Calculated properties

| Compound | Space group | Theory | Remark | Total magnetic moment per atom [μ_B/atom] |
|---|---|---|---|---|
| K8Ba4Y4Se11SI3Br | P21/m | r²SCAN | - | 0.00 |
| CuBS2 | Pna21 | r²SCAN | - | 0.00 |
| LaBiOSe₂ | P4/nmm, no. 129 | r2SCAN+rVV10 | - | 0.00 |
| CuHg₂AlTe₄ | P222₁, no. 17 | HSE06 | - | 0.00 |
| LiSrAgSiS4 | I-4 | HSE06+D3 | - | 0.00 |
| GdFeNi₂ | Cm, no. 8 | r²SCAN | - | 1.06 |
| Mg₄RhCu | P4/nbm, no. 125 | revTPSS | - | 0.00 |
| KBaNb₂O₅F | P4/mmm, no. 123 | r²SCAN | - | 0.00 |
| NaAu | Fm-3m, no. 225 | r²SCAN | - | 0.00 |
| Cu₂₄OTe₁₆ | Pmm2, no. 25 | r²SCAN | - | 0.00 |
| ZrNb₂C₃ | P4/nmm, no. 129 | r²SCAN | - | 0.00 |
| Sr3V2O8 | R-3m | HSE06 | - | 0.00 |
| Ba₂PdO₃ | Immm, no. 71 | r²SCAN | - | 0.00 |
| ordered Sn₀.₅Ge₀.₅Te₀.₅Se₀.₅ | Cm, no. 8 | r²SCAN | - | 0.00 |
| SrCdO₂ | P3m1, no. 156 | r²SCAN | - | 0.00 |
| AlNbO₃ | P-6m2, no. 187 | r2SCAN+rVV10 | - | 0.00 |
| AlVO₄ | P-1, no. 2 | r2SCAN+rVV10 | - | 0.00 |
| LiLuO₂ | R-3m, no. 166 | HSE06 | - | 0.00 |
| TlCu₃In₆SnTe₁₃ | R3, no. 146 | r2SCAN+rVV10 | - | 0.00 |
| LuCoGe | P-62m, no. 189 | r²SCAN | the magnetic order is undecided | 0.00 |
| BeHfSe2 | P63mc | r2SCAN+rVV10 | - | 0.00 |
| PN2H | I212121 | HSE06 | - | 0.00 |
| V4Re3Os | Im-3m | GGA-PBEsol | - | 0.00 |
| FeNi3B2 | Fmm2 | r²SCAN | the magnetic order is undecided | 0.51 |